DFT results

Fe2NiB (space group #62), (1 0 0) face, 7.9 Å slab by PBEsol => E_surf 3.39 J/m²
hcp gold, (11-20) face, 4.3 Å slab by PET-OMat-S (machine-learned potential) => E_surf 0.87 J/m²; vs experiment: Au (Fm-3m): mean surface energy = 1.39 J/m² (at melting point)
LiBa2AgP2 (space group P-6m2), (11-20) surface, 6.7 Å film by PBEsol => E_surf 0.84 J/m²
WCr (space group #129), (0 0 1) face, 12.0 Å slab by HSE12s (remark: doubtful: it includes the strain energy of another functional's geometry) => E_surf 4.43 J/m²
Pd2Au3CuSn6 (space group #164), (10-10) face, 7.2 Å slab by r²SCAN => E_surf 0.81 J/m²
CoNiInSb (space group #4), (1 0 0) face, 14.6 Å slab by HSE06 (remark: doubtful: it includes the strain energy of another functional's geometry) => E_surf 0.73 J/m²
Bi2SSe2 (space group #62), (0 0 1) face, 11.5 Å slab by r2SCAN+rVV10 => E_surf 0.40 J/m²
GaAl2As3 (space group Cmc21), (100) surface, 12.0 Å film by HSEsol (remark: doubtful: it includes the strain energy of another functional's geometry) => E_surf 0.81 J/m²
tristrontium aluminate (Sr3Al2O6) (space group #139), (1 0 1) face, 11.0 Å slab by MACE-MPA-0 (machine-learned potential) => E_surf 0.84 J/m²
Zr3RhN (space group Cmcm), (110) surface, 6.2 Å film by PET-MAD-S 1.6 (machine-learned potential) => E_surf 2.19 J/m²
SrAuGa2Sn (space group #44), (0 1 0) face, 9.3 Å slab by PBEsol => E_surf 0.75 J/m²
TaMo6 (space group #166), (0001) face, 6.4 Å slab by EAM (force field) => E_surf 2.67 J/m²